Simulation summary

- monoclinic HfGe2Si3N8 (Pm, No. 6), +0.8% isotropic strain within the (100) plane: MACE-MPA-0 (machine-learned potential) energy difference ΔE with respect to the unstrained lattice 1.344 meV/atom, average in-plane stress (σ_xx + σ_yy)/2 (tensile > 0) 2.156 GPa
- orthorhombic BaSi6N8 (Imm2, No. 44), -0.5% isotropic strain within the (100) plane: MACE-MPA-0 (machine-learned potential) energy difference ΔE with respect to the unstrained lattice 0.627 meV/atom, average in-plane stress (σ_xx + σ_yy)/2 (tensile > 0) -1.638 GPa
- GeSi2 (P-3m1), +1.2% biaxial strain in the (0001) plane: DFT (PBEsol) strain along the (0001) plane normal -0.484 %
- cubic AuInCr4Se8 (F-43m, No. 216): DFT (r2SCAN) net magnetic moment μ 0.86 Bohr magnetons per atom
- CdZnSn2O6 (R3), on the lattice of CdZnGe2O6: DFT (r2SCAN) mean distance to the closest neighbouring atom 1.975 Å, ⟨d⟩ from the Sn site to its 6 NNs 2.013 Å
- orthorhombic BaSrF2Cl2 (Imma, No. 74), uniaxial [001] strain of +0.75%: HSE06@PBE calculated smallest direct gap 7.092 eV
- Si3GeSn2 (Imm2), -1% uniaxial strain along [010]: DFT (LDA) calculated smallest direct gap 0.230 eV
- trigonal Bi5PSe3Te3 (P3m1, No. 156): rVV10 incompressibility 39 GPa